Relaxed structures from a DFT study of Ta substituting for Ru at the coincidence interface of RuAl(110) with Ti-terminated TiN(111)

They can include metastable forms and reference structures, such as a clean host or a free molecule. Learned potentials proposed many of the starting structures, and made any amorphous part.

A periodic cell (Al78N63Ru77TaTi84), relaxed in r2SCAN with the first 68 atoms held:
303
Lattice="-2.9827 8.4365 0 -17.8964 -4.2182 0 0.049 0.2962 22.4024" pbc="T T T"
N -12.57 -0.913 18.349
N -15.535 -0.338 18.343
N -14.607 4.693 18.337
N -14.542 -3.151 18.364
N -17.485 -2.55 18.403
N -9.612 -1.518 18.416
N -18.515 0.248 18.357
N -7.617 0.705 18.439
N -10.617 1.309 18.4
N -13.598 1.882 18.378
N -16.556 2.457 18.387
N -19.497 3.048 18.406
N -8.658 3.514 18.415
N -11.647 4.104 18.364
N -3.623 5.074 18.389
N -6.622 5.694 18.447
N -4.571 7.875 18.431
N -4.587 0.071 18.464
N -2.596 2.283 18.455
N -5.631 2.909 18.454
N -9.627 6.313 18.472
Ti -12.896 -2.577 19.523
Ti -15.791 -1.997 19.533
Ti -11.995 2.434 19.497
Ti -0.883 2.808 19.515
Ti -14.958 3.036 19.514
Ti -12.997 5.222 19.54
Ti -4.922 6.165 19.546
Ti -7.98 -0.923 19.558
Ti -10.929 -0.317 19.562
Ti -13.887 0.222 19.587
Ti -2.849 0.608 19.623
Ti -16.855 0.752 19.596
Ti -5.904 1.201 19.615
Ti -8.972 1.828 19.593
Ti -3.946 3.429 19.582
Ti -17.883 3.623 19.553
Ti -7.011 4.033 19.61
Ti -10.038 4.619 19.611
Ti -1.94 5.539 19.564
Ti -7.95 6.827 19.589
Ti -2.895 8.449 19.572
Ru -15.34 4.634 21.64
Ru -18.453 4.808 21.649
Ru -12.335 0.42 21.672
Ru -9.36 0.365 21.673
Ru -15.378 0.53 21.69
Ru -18.414 0.641 21.697
Ru -0.652 0.641 21.748
Ru -12.19 4.625 21.726
Ru -3.452 4.836 21.716
Ru -6.486 0.363 21.788
Ru -9.165 4.659 21.817
Ru -6.302 4.822 21.774
Al -10.859 -1.746 21.929
Al -13.932 -1.593 21.899
Al -17.003 -1.483 21.92
Ru -3.638 0.549 21.852
Al -13.752 2.548 21.922
Al -10.732 2.527 21.921
Al -16.845 2.63 21.941
Al -7.798 2.546 21.99
Al -4.996 2.647 22.024
Al -2.088 2.718 21.974
Al -19.919 2.755 21.967
Al -10.791 6.669 22.092
Al -4.99 6.977 22.1
Al -7.888 6.814 22.215
Al -16.952 -3.948 1.529
Ru -15.446 -1.876 1.534
Ru -12.429 -1.937 1.523
Al -13.91 0.191 1.488
Al -10.93 0.159 1.475
Al -16.932 0.251 1.502
Ru -15.398 2.312 1.541
Al -16.92 4.436 1.484
Al -13.888 4.384 1.504
Al -2.032 4.487 1.542
Ru -9.433 -1.959 1.6
Ru -18.438 -1.833 1.584
Al -7.95 0.18 1.593
Al -2.023 0.272 1.589
Ru -12.388 2.278 1.553
Ru -9.418 2.286 1.597
Ru -6.464 2.318 1.644
Ru -18.425 2.366 1.559
Ru -3.507 2.359 1.629
Al -10.883 4.372 1.606
Al -4.97 4.453 1.631
Ru -3.504 6.601 1.634
Al -5.024 0.22 1.665
Al -7.905 4.409 1.675
Ru -9.442 6.495 1.733
Ru -6.458 6.562 1.736
Al -13.924 -1.898 3.645
Ru -18.411 0.234 3.639
Ru -15.42 0.216 3.603
Ru -12.428 0.203 3.607
Ru -9.494 0.201 3.606
Ru -18.403 4.445 3.63
Ru -15.42 4.42 3.614
Al -16.917 -1.883 3.678
Al -10.952 -1.916 3.678
Ru -6.473 0.215 3.742
Ru -3.441 0.228 3.68
Ru -0.499 0.238 3.686
Al -19.894 2.338 3.721
Al -16.916 2.328 3.654
Al -13.913 2.319 3.658
Al -10.937 2.331 3.709
Al -1.996 2.345 3.738
Ru -12.431 4.421 3.665
Ru -3.483 4.445 3.707
Al -7.956 2.321 3.766
Al -4.976 2.327 3.784
Ru -9.44 4.432 3.753
Ru -6.459 4.422 3.773
Al -10.953 6.538 3.781
Al -7.959 6.541 3.84
Al -4.95 6.539 3.805
Al -8.139 0.234 5.636
Al -16.916 0.203 5.701
Al -13.924 0.22 5.677
Al -10.942 0.239 5.723
Al -4.802 0.219 5.679
Al -16.905 4.433 5.734
Al -13.941 4.439 5.746
Ru -18.385 -1.912 5.819
Ru -15.408 -1.904 5.759
Ru -12.431 -1.883 5.765
Ru -9.478 -1.88 5.83
Al -1.973 0.207 5.824
Ru -18.389 2.313 5.798
Ru -15.434 2.322 5.754
Ru -12.449 2.346 5.781
Al -19.876 4.422 5.774
Al -1.98 4.425 5.783
Al -10.965 4.47 5.816
Ru -3.462 2.328 5.876
Ru -9.465 2.369 5.851
Al -7.964 4.448 5.878
Al -4.961 4.413 5.863
Ru -6.447 6.528 5.896
Ru -3.459 6.531 5.868
Ru -6.468 2.161 6.064
Ru -9.465 6.735 6.051
Al -13.881 -1.896 7.836
Ru -15.421 0.185 7.773
Ta -6.475 0.235 7.8
Ru -12.428 0.262 7.784
Al -13.997 2.331 7.847
Al -16.858 -1.949 7.89
Al -10.952 -1.856 7.912
Ru -18.366 0.162 7.869
Ru -0.473 0.167 7.93
Ru -9.367 0.286 7.916
Al -16.915 2.306 7.89
Al -10.996 2.393 7.914
Ru -18.372 4.409 7.881
Ru -15.427 4.442 7.868
Ru -12.507 4.436 7.922
Ru -3.561 0.205 7.97
Al -19.835 2.301 7.966
Al -1.945 2.277 7.977
Ru -6.453 4.406 7.988
Ru -3.419 4.446 7.961
Ru -9.521 4.528 7.967
Al -7.843 6.444 8.046
Al -11.118 6.481 8.024
Al -4.951 6.519 8.005
Al -4.826 2.433 8.072
Al -8.11 2.494 8.064
Al -13.944 0.236 9.7
Al -16.842 0.078 9.815
Al -11.02 0.381 9.81
Al -19.748 4.347 9.941
Al -16.838 4.411 9.893
Al -14.052 4.497 9.938
Al -1.862 0.112 9.992
Al -1.887 4.32 9.954
Al -4.965 4.43 9.993
Al -11.12 4.529 10.008
Al -8.105 4.535 10.015
Ru -15.212 -1.929 10.064
Ru -12.362 -1.741 10.131
Al -4.813 0.217 10.123
Al -8.077 0.398 10.09
Ru -15.534 2.229 10.143
Ru -12.671 2.381 10.098
Ru -18.199 -2.017 10.165
Ru -9.493 -1.763 10.245
Ru -18.376 2.233 10.201
Ru -6.498 2.404 10.244
Ru -9.662 2.457 10.205
Ru -3.415 6.432 10.223
Ru -6.441 6.509 10.232
Ru -9.496 6.736 10.154
Ru -3.352 2.277 10.27
Ti -12.951 -2.583 12.301
Ti -16.008 -1.99 12.293
Ti -13.892 0.227 12.326
Ti -11.804 2.436 12.308
Ti -1.048 2.822 12.347
Ti -14.828 3.02 12.31
Ti -17.892 3.627 12.333
Ti -12.87 5.225 12.332
Ti -4.978 6.296 12.334
Ti -7.95 6.829 12.337
Ti -7.932 -1.066 12.369
Ti -10.877 -0.454 12.356
Ti -3.056 0.611 12.401
Ti -16.92 0.888 12.368
Ti -5.969 1.186 12.392
Ti -8.847 1.832 12.406
Ti -3.95 3.429 12.38
Ti -6.883 4.017 12.398
Ti -9.851 4.613 12.437
Ti -2.002 5.736 12.357
Ti -3.058 8.464 12.402
N -12.214 0.741 13.444
N -11.24 -2.084 13.478
N -14.27 -1.452 13.453
N -17.268 -0.821 13.486
N -9.244 0.133 13.51
N -1.367 1.166 13.519
N -15.218 1.359 13.47
N -18.215 1.98 13.527
N -13.183 3.539 13.503
N -2.339 4.008 13.515
N -16.208 4.146 13.462
N -5.284 4.594 13.533
N -19.242 4.772 13.462
N -8.239 5.169 13.54
N -11.224 5.743 13.523
N -6.285 -0.473 13.569
N -4.317 1.765 13.553
N -7.231 2.362 13.58
N -10.196 2.952 13.56
N -3.322 6.806 13.564
N -6.306 7.39 13.574
Ti -14.588 -3.135 14.644
Ti -17.566 -2.523 14.689
Ti -9.576 -1.546 14.704
Ti -12.575 -0.932 14.675
Ti -15.575 -0.322 14.67
Ti -18.569 0.3 14.704
Ti -10.574 1.274 14.698
Ti -13.544 1.861 14.659
Ti -2.643 2.295 14.727
Ti -16.535 2.489 14.678
Ti -19.525 3.114 14.709
Ti -11.567 4.092 14.73
Ti -14.57 4.7 14.677
Ti -3.64 5.131 14.723
Ti -6.618 5.707 14.726
Ti -9.578 6.293 14.736
Ti -4.644 0.084 14.776
Ti -7.614 0.673 14.752
Ti -5.609 2.892 14.759
Ti -8.571 3.5 14.771
Ti -4.631 7.929 14.754
N -12.908 -2.606 15.909
N -15.884 -2.005 15.923
N -10.923 -0.392 15.937
N -13.904 0.206 15.911
N -16.881 0.806 15.928
N -11.914 2.412 15.937
N -14.896 3.012 15.917
N -17.874 3.625 15.933
N -12.912 5.234 15.94
N -7.934 -0.992 15.983
N -2.972 0.622 15.996
N -5.949 1.224 16.01
N -8.929 1.82 15.982
N -0.977 2.822 15.957
N -3.965 3.429 15.985
N -6.943 4.041 16.002
N -9.927 4.641 15.984
N -1.971 5.637 15.96
N -4.959 6.248 15.99
N -7.936 6.847 16.007
N -2.964 8.45 15.962
Ti -14.213 -1.466 17.145
Ti -11.242 -2.058 17.173
Ti -17.206 -0.876 17.168
Ti -6.282 -0.451 17.243
Ti -9.281 0.164 17.216
Ti -12.262 0.758 17.184
Ti -1.291 1.14 17.229
Ti -15.222 1.345 17.19
Ti -18.197 1.921 17.199
Ti -7.271 2.355 17.243
Ti -10.273 2.962 17.194
Ti -13.267 3.556 17.151
Ti -2.313 3.941 17.21
Ti -16.231 4.162 17.156
Ti -5.304 4.565 17.239
Ti -19.194 4.759 17.194
Ti -11.269 5.78 17.226
Ti -3.27 6.755 17.216
Ti -6.265 7.377 17.25
Ti -4.268 1.754 17.273
Ti -8.296 5.193 17.261

A periodic cell (Al78N63Ru77TaTi84), relaxed in r2SCAN with the first 68 atoms held:
303
Lattice="-2.9827 8.4365 0 -17.8964 -4.2182 0 0.049 0.2962 22.4024" pbc="T T T"
N -12.57 -0.913 18.349
N -15.535 -0.338 18.343
N -14.607 4.693 18.337
N -14.542 -3.151 18.364
N -17.485 -2.55 18.403
N -9.612 -1.518 18.416
N -18.515 0.248 18.357
N -7.617 0.705 18.439
N -10.617 1.309 18.4
N -13.598 1.882 18.378
N -16.556 2.457 18.387
N -19.497 3.048 18.406
N -8.658 3.514 18.415
N -11.647 4.104 18.364
N -3.623 5.074 18.389
N -6.622 5.694 18.447
N -4.571 7.875 18.431
N -4.587 0.071 18.464
N -2.596 2.283 18.455
N -5.631 2.909 18.454
N -9.627 6.313 18.472
Ti -12.896 -2.577 19.523
Ti -15.791 -1.997 19.533
Ti -11.995 2.434 19.497
Ti -0.883 2.808 19.515
Ti -14.958 3.036 19.514
Ti -12.997 5.222 19.54
Ti -4.922 6.165 19.546
Ti -7.98 -0.923 19.558
Ti -10.929 -0.317 19.562
Ti -13.887 0.222 19.587
Ti -2.849 0.608 19.623
Ti -16.855 0.752 19.596
Ti -5.904 1.201 19.615
Ti -8.972 1.828 19.593
Ti -3.946 3.429 19.582
Ti -17.883 3.623 19.553
Ti -7.011 4.033 19.61
Ti -10.038 4.619 19.611
Ti -1.94 5.539 19.564
Ti -7.95 6.827 19.589
Ti -2.895 8.449 19.572
Ru -15.34 4.634 21.64
Ru -18.453 4.808 21.649
Ru -12.335 0.42 21.672
Ru -9.36 0.365 21.673
Ru -15.378 0.53 21.69
Ru -18.414 0.641 21.697
Ru -0.652 0.641 21.748
Ru -12.19 4.625 21.726
Ru -3.452 4.836 21.716
Ru -6.486 0.363 21.788
Ru -9.165 4.659 21.817
Ru -6.302 4.822 21.774
Al -10.859 -1.746 21.929
Al -13.932 -1.593 21.899
Al -17.003 -1.483 21.92
Ru -3.638 0.549 21.852
Al -13.752 2.548 21.922
Al -10.732 2.527 21.921
Al -16.845 2.63 21.941
Al -7.798 2.546 21.99
Al -4.996 2.647 22.024
Al -2.088 2.718 21.974
Al -19.919 2.755 21.967
Al -10.791 6.669 22.092
Al -4.99 6.977 22.1
Al -7.888 6.814 22.215
Al -16.955 -3.957 1.541
Ru -15.444 -1.885 1.53
Ru -12.425 -1.937 1.525
Al -16.91 0.242 1.473
Al -13.909 0.185 1.488
Al -10.91 0.152 1.504
Ru -15.393 2.311 1.538
Al -16.918 4.433 1.488
Al -13.887 4.38 1.499
Al -2.041 4.481 1.536
Ru -9.429 -1.965 1.601
Ru -18.44 -1.846 1.585
Al -7.956 0.173 1.6
Al -2.047 0.266 1.637
Ru -12.385 2.27 1.555
Ru -9.42 2.272 1.597
Ru -6.466 2.309 1.642
Ru -18.422 2.359 1.559
Ru -3.51 2.352 1.632
Al -10.887 4.363 1.595
Al -7.923 4.403 1.628
Al -4.963 4.454 1.611
Ru -3.507 6.6 1.639
Al -5.011 0.22 1.687
Ru -9.445 6.493 1.73
Ru -6.462 6.572 1.739
Al -13.928 -1.913 3.644
Ru -18.368 0.218 3.575
Ru -15.415 0.203 3.6
Ru -12.423 0.19 3.61
Ru -18.403 4.425 3.632
Ru -15.406 4.419 3.613
Al -16.908 -1.913 3.683
Al -10.937 -1.917 3.677
Ru -9.451 0.187 3.667
Ru -6.48 0.208 3.744
Ru -0.511 0.215 3.713
Al -19.894 2.324 3.725
Al -16.901 2.326 3.657
Al -13.917 2.303 3.658
Al -10.928 2.301 3.704
Al -2.009 2.326 3.746
Ru -12.431 4.402 3.662
Ru -9.45 4.41 3.727
Ru -6.508 4.432 3.683
Ru -3.493 4.44 3.708
Ru -3.49 0.239 3.779
Al -7.966 2.302 3.759
Al -4.983 2.327 3.786
Al -10.954 6.524 3.778
Al -4.965 6.55 3.818
Al -7.971 6.555 3.835
Al -1.823 4.408 5.597
Al -16.912 0.185 5.697
Al -13.934 0.202 5.676
Al -10.938 0.22 5.726
Al -16.896 4.419 5.728
Al -13.933 4.426 5.749
Al -5.143 4.426 5.676
Ru -18.386 -1.943 5.826
Ru -15.405 -1.921 5.763
Ru -12.423 -1.897 5.758
Ru -9.469 -1.891 5.83
Al -7.977 0.216 5.819
Ru -18.381 2.303 5.798
Ru -15.425 2.308 5.76
Ru -12.446 2.329 5.776
Ru -9.465 2.338 5.843
Al -19.873 4.391 5.783
Al -10.96 4.439 5.807
Al -7.978 4.439 5.849
Al -4.986 0.232 5.879
Al -1.988 0.198 5.861
Ru -6.492 2.316 5.891
Ru -9.474 6.548 5.897
Ru -6.48 6.554 5.899
Ru -3.486 2.478 6.049
Ru -3.47 6.342 6.028
Al -13.871 -1.892 7.834
Ru -15.442 0.177 7.78
Ru -12.448 0.254 7.775
Al -13.988 2.334 7.849
Ta -3.45 4.408 7.782
Al -16.862 -1.963 7.893
Al -10.948 -1.871 7.906
Ru -18.492 0.139 7.885
Ru -0.438 0.105 7.941
Ru -9.487 0.263 7.896
Al -16.91 2.291 7.892
Al -11.001 2.377 7.91
Ru -18.337 4.431 7.89
Ru -15.417 4.434 7.867
Ru -12.473 4.456 7.911
Ru -6.522 0.191 7.992
Ru -3.493 0.229 8.002
Al -1.839 2.137 8.041
Al -19.712 2.386 7.99
Al -8.003 2.357 8.003
Ru -6.391 4.43 7.966
Ru -9.489 4.464 7.96
Al -7.979 6.548 8.02
Al -10.998 6.558 7.998
Al -5.088 6.621 8.037
Al -5.108 2.205 8.079
Al -13.949 0.227 9.7
Al -16.861 0.064 9.806
Al -11.046 0.366 9.815
Al -16.82 4.404 9.905
Al -14.035 4.487 9.924
Al -1.832 0.065 10.02
Al -4.955 0.192 10.036
Al -8.036 0.326 9.981
Al -19.728 4.329 9.955
Al -11.109 4.5 9.993
Al -8.073 4.48 9.99
Ru -15.211 -1.934 10.064
Ru -12.364 -1.76 10.126
Ru -15.539 2.212 10.146
Ru -12.673 2.374 10.097
Al -1.828 4.255 10.07
Al -5.108 4.398 10.083
Ru -3.429 6.301 10.131
Ru -18.188 -2.059 10.186
Ru -9.501 -1.776 10.24
Ru -18.385 2.224 10.21
Ru -3.391 2.253 10.245
Ru -9.653 2.407 10.184
Ru -6.48 6.527 10.232
Ru -9.511 6.597 10.25
Ru -6.545 2.363 10.279
Ti -12.95 -2.58 12.305
Ti -16.001 -1.99 12.296
Ti -13.885 0.232 12.325
Ti -11.798 2.439 12.304
Ti -14.825 3.021 12.306
Ti -17.892 3.632 12.342
Ti -12.866 5.229 12.321
Ti -4.978 6.299 12.325
Ti -7.952 6.84 12.34
Ti -7.921 -1.065 12.358
Ti -10.87 -0.453 12.356
Ti -3.059 0.617 12.38
Ti -16.916 0.888 12.366
Ti -5.954 1.206 12.412
Ti -8.836 1.84 12.376
Ti -1.034 2.823 12.379
Ti -3.944 3.447 12.372
Ti -6.883 4.035 12.426
Ti -9.843 4.625 12.414
Ti -1.995 5.728 12.375
Ti -3.053 8.47 12.409
N -12.208 0.743 13.442
N -11.236 -2.083 13.476
N -14.266 -1.449 13.454
N -17.26 -0.819 13.493
N -9.24 0.14 13.498
N -1.367 1.165 13.521
N -15.215 1.361 13.468
N -18.211 1.981 13.53
N -13.179 3.541 13.499
N -2.332 4.009 13.528
N -16.203 4.148 13.463
N -5.28 4.601 13.542
N -19.24 4.774 13.467
N -8.242 5.179 13.543
N -11.219 5.748 13.516
N -6.284 -0.464 13.569
N -4.306 1.776 13.553
N -7.229 2.368 13.585
N -10.189 2.955 13.55
N -3.323 6.808 13.552
N -6.299 7.398 13.573
Ti -14.586 -3.134 14.647
Ti -17.558 -2.522 14.697
Ti -9.573 -1.542 14.701
Ti -12.571 -0.929 14.675
Ti -15.571 -0.321 14.669
Ti -18.563 0.303 14.713
Ti -7.613 0.68 14.745
Ti -10.567 1.276 14.69
Ti -13.54 1.863 14.657
Ti -2.643 2.297 14.727
Ti -16.532 2.492 14.678
Ti -19.525 3.113 14.712
Ti -11.566 4.095 14.724
Ti -14.565 4.701 14.673
Ti -3.64 5.134 14.722
Ti -6.613 5.714 14.732
Ti -9.577 6.299 14.735
Ti -4.641 0.088 14.775
Ti -5.604 2.898 14.766
Ti -8.571 3.501 14.77
Ti -4.629 7.931 14.751
N -12.904 -2.605 15.908
N -15.88 -2.003 15.926
N -10.92 -0.39 15.935
N -13.9 0.208 15.91
N -16.878 0.808 15.93
N -11.911 2.415 15.934
N -14.893 3.014 15.916
N -17.872 3.626 15.934
N -12.909 5.236 15.936
N -7.934 -0.988 15.982
N -2.971 0.624 15.995
N -5.948 1.226 16.01
N -8.929 1.822 15.98
N -0.975 2.822 15.96
N -3.962 3.431 15.987
N -6.944 4.045 16.003
N -9.926 4.643 15.982
N -1.969 5.639 15.963
N -4.956 6.25 15.992
N -7.934 6.851 16.008
N -2.963 8.45 15.964
Ti -14.212 -1.465 17.146
Ti -13.266 3.558 17.15
Ti -11.24 -2.057 17.171
Ti -17.204 -0.876 17.171
Ti -6.282 -0.449 17.242
Ti -9.281 0.164 17.214
Ti -12.26 0.76 17.183
Ti -1.29 1.14 17.23
Ti -15.221 1.345 17.19
Ti -18.195 1.923 17.2
Ti -7.27 2.356 17.243
Ti -10.272 2.963 17.191
Ti -2.312 3.942 17.211
Ti -16.23 4.163 17.156
Ti -5.304 4.566 17.24
Ti -19.193 4.758 17.195
Ti -11.268 5.781 17.225
Ti -3.269 6.755 17.216
Ti -6.265 7.379 17.248
Ti -4.268 1.754 17.274
Ti -8.297 5.194 17.261

A periodic cell (Al78N63Ru77TaTi84), relaxed in r2SCAN with the first 68 atoms held:
303
Lattice="-2.9827 8.4365 0 -17.8964 -4.2182 0 0.049 0.2962 22.4024" pbc="T T T"
N -12.57 -0.913 18.349
N -15.535 -0.338 18.343
N -14.607 4.693 18.337
N -14.542 -3.151 18.364
N -17.485 -2.55 18.403
N -9.612 -1.518 18.416
N -18.515 0.248 18.357
N -7.617 0.705 18.439
N -10.617 1.309 18.4
N -13.598 1.882 18.378
N -16.556 2.457 18.387
N -19.497 3.048 18.406
N -8.658 3.514 18.415
N -11.647 4.104 18.364
N -3.623 5.074 18.389
N -6.622 5.694 18.447
N -4.571 7.875 18.431
N -4.587 0.071 18.464
N -2.596 2.283 18.455
N -5.631 2.909 18.454
N -9.627 6.313 18.472
Ti -12.896 -2.577 19.523
Ti -15.791 -1.997 19.533
Ti -11.995 2.434 19.497
Ti -0.883 2.808 19.515
Ti -14.958 3.036 19.514
Ti -12.997 5.222 19.54
Ti -4.922 6.165 19.546
Ti -7.98 -0.923 19.558
Ti -10.929 -0.317 19.562
Ti -13.887 0.222 19.587
Ti -2.849 0.608 19.623
Ti -16.855 0.752 19.596
Ti -5.904 1.201 19.615
Ti -8.972 1.828 19.593
Ti -3.946 3.429 19.582
Ti -17.883 3.623 19.553
Ti -7.011 4.033 19.61
Ti -10.038 4.619 19.611
Ti -1.94 5.539 19.564
Ti -7.95 6.827 19.589
Ti -2.895 8.449 19.572
Ru -15.34 4.634 21.64
Ru -18.453 4.808 21.649
Ru -12.335 0.42 21.672
Ru -9.36 0.365 21.673
Ru -15.378 0.53 21.69
Ru -18.414 0.641 21.697
Ru -0.652 0.641 21.748
Ru -12.19 4.625 21.726
Ru -3.452 4.836 21.716
Ru -6.486 0.363 21.788
Ru -9.165 4.659 21.817
Ru -6.302 4.822 21.774
Al -10.859 -1.746 21.929
Al -13.932 -1.593 21.899
Al -17.003 -1.483 21.92
Ru -3.638 0.549 21.852
Al -13.752 2.548 21.922
Al -10.732 2.527 21.921
Al -16.845 2.63 21.941
Al -7.798 2.546 21.99
Al -4.996 2.647 22.024
Al -2.088 2.718 21.974
Al -19.919 2.755 21.967
Al -10.791 6.669 22.092
Al -4.99 6.977 22.1
Al -7.888 6.814 22.215
Al -16.89 4.43 1.447
Al -16.962 -3.955 1.522
Ru -15.443 -1.882 1.531
Ru -12.417 -1.932 1.524
Al -16.936 0.241 1.515
Al -13.909 0.186 1.491
Al -10.904 0.157 1.504
Ru -15.393 2.304 1.537
Al -13.887 4.379 1.501
Ru -9.428 -1.963 1.602
Ru -18.442 -1.842 1.587
Al -7.96 0.174 1.598
Al -5.048 0.222 1.639
Al -2.038 0.272 1.611
Ru -12.384 2.271 1.554
Ru -9.415 2.278 1.599
Ru -6.469 2.316 1.641
Ru -18.421 2.355 1.557
Ru -3.514 2.358 1.63
Al -10.887 4.363 1.595
Al -4.962 4.454 1.631
Al -2.029 4.481 1.555
Ru -3.508 6.594 1.637
Al -7.904 4.407 1.663
Ru -9.446 6.489 1.732
Ru -6.463 6.567 1.739
Al -13.905 -1.895 3.641
Ru -15.417 0.2 3.607
Ru -12.409 0.199 3.608
Ru -18.345 4.435 3.554
Ru -15.404 4.415 3.613
Al -16.918 -1.896 3.679
Al -10.933 -1.914 3.683
Ru -18.419 0.211 3.666
Ru -9.44 0.194 3.671
Ru -6.484 0.204 3.741
Ru -3.547 0.222 3.678
Ru -0.513 0.229 3.688
Al -19.886 2.332 3.721
Al -16.903 2.3 3.664
Al -13.918 2.301 3.658
Al -10.923 2.305 3.701
Al -2.009 2.327 3.749
Ru -12.429 4.404 3.663
Ru -9.448 4.409 3.731
Ru -6.457 4.438 3.748
Ru -3.478 4.455 3.733
Al -7.95 2.317 3.763
Al -4.992 2.34 3.776
Al -10.955 6.522 3.781
Al -7.97 6.526 3.836
Al -4.96 6.549 3.812
Al -19.701 4.42 5.563
Al -16.911 0.177 5.717
Al -13.914 0.211 5.67
Al -10.926 0.22 5.731
Al -2.156 0.213 5.659
Al -16.896 4.415 5.727
Ru -15.386 -1.907 5.752
Ru -12.416 -1.896 5.763
Ru -9.457 -1.883 5.838
Al -7.962 0.226 5.83
Ru -18.39 2.285 5.811
Ru -15.421 2.314 5.763
Ru -12.436 2.336 5.773
Ru -9.46 2.34 5.842
Al -13.933 4.432 5.753
Al -10.961 4.444 5.807
Al -7.974 4.437 5.849
Al -1.985 4.406 5.818
Al -4.983 0.217 5.862
Ru -6.475 2.329 5.895
Ru -3.498 2.326 5.871
Al -4.977 4.441 5.856
Ru -6.475 6.532 5.902
Ru -9.468 6.554 5.9
Ru -18.383 -2.092 5.973
Ru -3.469 6.693 6.025
Ta -0.42 0.172 7.741
Al -13.873 -1.898 7.83
Ru -15.379 0.234 7.788
Ru -12.432 0.259 7.776
Al -13.961 2.371 7.849
Al -10.947 -1.866 7.909
Al -16.705 -1.817 7.906
Ru -18.341 0.105 7.893
Ru -9.469 0.266 7.909
Al -16.917 2.297 7.895
Al -10.997 2.383 7.911
Ru -18.511 4.387 7.892
Ru -15.446 4.438 7.874
Ru -12.469 4.475 7.914
Ru -6.46 0.242 7.991
Ru -3.344 0.182 7.984
Al -19.75 2.125 8.022
Al -8.01 2.346 8.005
Al -4.961 2.303 8.028
Al -2.076 2.384 7.999
Ru -6.516 4.399 7.981
Ru -3.494 4.421 7.96
Ru -9.504 4.472 7.956
Al -10.971 6.591 8.004
Al -7.974 6.555 8.021
Al -5.069 6.402 8.055
Al -13.917 0.234 9.713
Al -11.039 0.368 9.819
Al -16.816 0.049 9.852
Al -16.846 4.374 9.893
Al -14.035 4.495 9.922
Al -4.9 0.201 10.012
Al -7.993 0.348 9.985
Al -1.925 4.285 9.952
Al -5.006 4.401 9.994
Al -11.099 4.518 9.994
Al -8.101 4.484 10
Ru -18.202 -2.096 10.083
Ru -15.188 -1.95 10.066
Ru -12.359 -1.764 10.126
Al -1.886 0.069 10.094
Ru -15.52 2.225 10.144
Ru -12.659 2.389 10.101
Al -19.665 4.281 10.089
Ru -9.487 -1.758 10.243
Ru -18.359 2.145 10.199
Ru -9.65 2.411 10.188
Ru -3.427 6.418 10.189
Ru -6.474 6.497 10.241
Ru -9.497 6.627 10.246
Ru -3.378 2.247 10.274
Ru -6.502 2.398 10.277
Ti -12.95 -2.582 12.303
Ti -16.01 -1.995 12.295
Ti -13.888 0.229 12.331
Ti -11.797 2.437 12.309
Ti -1.047 2.814 12.306
Ti -14.821 3.025 12.306
Ti -12.866 5.228 12.321
Ti -1.998 5.745 12.344
Ti -4.982 6.306 12.33
Ti -7.958 6.832 12.341
Ti -7.927 -1.066 12.354
Ti -10.874 -0.457 12.357
Ti -3.076 0.612 12.416
Ti -16.91 0.905 12.383
Ti -5.96 1.193 12.395
Ti -8.838 1.833 12.375
Ti -3.954 3.43 12.378
Ti -17.891 3.644 12.363
Ti -6.878 4.021 12.405
Ti -9.844 4.621 12.421
Ti -3.073 8.469 12.433
N -12.21 0.743 13.444
N -16.264 -3.659 13.482
N -11.237 -2.085 13.477
N -14.27 -1.45 13.453
N -17.269 -0.815 13.471
N -9.243 0.136 13.499
N -1.378 1.178 13.519
N -15.21 1.365 13.474
N -18.219 1.986 13.529
N -13.178 3.541 13.501
N -2.332 4.008 13.501
N -16.204 4.15 13.466
N -5.282 4.599 13.535
N -8.241 5.171 13.541
N -11.221 5.746 13.517
N -6.287 -0.47 13.571
N -4.318 1.772 13.561
N -7.23 2.363 13.58
N -10.189 2.951 13.551
N -3.324 6.806 13.565
N -6.306 7.388 13.583
Ti -14.589 -3.131 14.65
Ti -17.568 -2.513 14.687
Ti -9.574 -1.545 14.702
Ti -12.573 -0.929 14.675
Ti -15.573 -0.32 14.67
Ti -18.569 0.3 14.693
Ti -7.615 0.675 14.744
Ti -10.569 1.275 14.692
Ti -13.541 1.862 14.659
Ti -2.641 2.299 14.723
Ti -16.533 2.493 14.684
Ti -19.528 3.114 14.715
Ti -11.566 4.093 14.726
Ti -14.568 4.701 14.674
Ti -3.64 5.134 14.72
Ti -6.616 5.708 14.73
Ti -9.58 6.295 14.736
Ti -4.647 0.085 14.782
Ti -5.607 2.893 14.764
Ti -8.573 3.498 14.768
Ti -4.635 7.932 14.759
N -12.906 -2.605 15.909
N -15.885 -2.002 15.924
N -10.922 -0.391 15.935
N -13.903 0.207 15.911
N -16.881 0.807 15.928
N -11.911 2.414 15.935
N -14.893 3.014 15.918
N -17.874 3.626 15.935
N -12.909 5.235 15.937
N -7.935 -0.99 15.982
N -2.973 0.626 15.998
N -5.951 1.225 16.011
N -8.929 1.82 15.979
N -0.977 2.825 15.955
N -3.964 3.432 15.985
N -6.945 4.042 16.003
N -9.926 4.641 15.983
N -1.97 5.636 15.959
N -4.957 6.248 15.991
N -7.937 6.848 16.009
N -2.966 8.454 15.965
Ti -14.213 -1.464 17.147
Ti -11.241 -2.057 17.171
Ti -17.206 -0.874 17.169
Ti -6.283 -0.451 17.242
Ti -9.281 0.164 17.215
Ti -12.26 0.759 17.183
Ti -1.291 1.141 17.231
Ti -15.222 1.345 17.19
Ti -18.197 1.922 17.199
Ti -7.271 2.355 17.242
Ti -10.273 2.962 17.191
Ti -13.266 3.558 17.15
Ti -2.312 3.942 17.208
Ti -16.231 4.163 17.157
Ti -5.304 4.565 17.239
Ti -19.195 4.76 17.195
Ti -11.268 5.78 17.225
Ti -3.27 6.755 17.217
Ti -6.265 7.377 17.249
Ti -4.267 1.755 17.274
Ti -8.297 5.193 17.26
